Simulation summary

| Formula | Space group | Method | Compression modulus [GPa] |
|---|---|---|---|
| Mg$_5$IrPd$_4$ | P4/mmm, tetragonal | r2SCAN meta-GGA | 114 |
| Hf4AuGeN2 | P-6m2 | r2SCAN meta-GGA | 187 |